DFT results

## MgAg2Al in Fm-3m, No. 225, Pd_Ag, 1 out of 16
PBE results
substitutional energy: -1.5 eV

## Al2PSb in P-4m2, Te substituting for Sb, 1 in 8
PBEsol results
remark: doubtful: it includes the strain energy of another functional's geometry
substitutional energy: 0.1 eV

## Sc3AlN4 in R-3m, No. 166, Ge_Al, 1 out of 4
PBEsol results
substitutional energy: 2.9 eV

## FePt2Co in P4/mmm, No. 123, Cu_Fe, 1 out of 8
SevenNet-l3i5 (machine-learned potential) results
substitutional energy: 0.1 eV

## TaRu3 in Pm-3m, No. 221, Fe_Ru, 1 out of 24
SevenNet-0 (machine-learned potential) results
substitutional energy: 0.3 eV

## SnGe2Si5 in P3m1, No. 156, Al_Ge (next to 1 Ge and 3 Si), 1 out of 8
PBEsol results
substitutional energy: 0.2 eV

## chromium disilicide (CrSi2) in I4/mmm, No. 139, vanadium atom occupying a Cr lattice site, 1 out of 9
PBEsol results
substitutional energy: -0.1 eV

## PtPdSi in I-4m2, No. 119, Au_Pt, 1-in-8 doping, with +3% equibiaxial strain parallel to (001)
SevenNet-0 (machine-learned potential) results
substitutional energy: 1.0 eV

## Ti2InN MAX phase, Pb_In, 1 out of 8
PET-MAD-S 1.6 (machine-learned potential) results
substitutional energy: 0.7 eV

## In2PSb in P3m1, Ge substituting for Sb, 1 in 9
PW91 results
remark: doubtful: it includes the strain energy of another functional's geometry
substitutional energy: 0.5 eV

## pyrargyrite (silver orthothioantimonite) in R3c, No. 161, As_Sb, 1 out of 6
PBEsol results
remark: doubtful: it includes the strain energy of another functional's geometry
substitutional energy: 0.2 eV

## TiTaSi4 in C2, Sn substituting for Ta, 1 in 5
PBE results
remark: doubtful: it includes the strain energy of another functional's geometry
substitutional energy: 4.3 eV

## LiSnCl3 in R3c, Hg substituting for Li, 1 in 6
PBE results
substitutional energy: 3.5 eV

## InGa in Pm-3m, No. 221, Zn_Ga, 1 out of 16
PBEsol results
substitutional energy: 0.1 eV

## FeSi-type rhenium monosilicide, Cd_Re, 1 out of 16
PET-OMat-S (machine-learned potential) results
substitutional energy: 2.3 eV

## Mg4S3Te in Pm, No. 6, Bi_Te (site 2 of 2), 1 out of 4
r2SCAN+D3(BJ)-ATM results
remark: doubtful: it includes the strain energy of another functional's geometry
substitutional energy: 2.7 eV

## nickel monosilicide (NiSi) in Pmmn, No. 59, Ge_Si, 1 out of 16
PET-OMat-S (machine-learned potential) results
substitutional energy: 0.6 eV

## Ti3Co3GeSi2 in P-6, No. 174, Sb_Si (next to 3 Co and 6 Ti), 1 out of 6
PBEsol results
substitutional energy: 1.6 eV

## cobalt sulfoantimonide (CoSbS) in P213, No. 198, Cl_S, 1 out of 8
r²SCAN results
substitutional energy: 1.0 eV

## GaAs in P3m1, C substituting for As, 1 in 18
r²SCAN results
substitutional energy: 2.7 eV

## LaPd2Ge2 in I4/mmm, No. 139, Sr_La, 1 out of 5
PBE results
substitutional energy: 0.8 eV

## HfZr3S8 in Pm, No. 6, Ta_Zr (site 1 of 3), 1 out of 6
PET-OMAD-S (machine-learned potential) results
substitutional energy: 1.9 eV

## Al4TeSe2S in P3m1, No. 156, Bi_Se (site 2 of 2), 1 out of 8
PBEsol+D3 results
remark: doubtful: it includes the strain energy of another functional's geometry
substitutional energy: 2.8 eV

## InGa3As4 in Cm, No. 8, P_As (site 1 of 8), 1 out of 24
PBEsol results
substitutional energy: -0.1 eV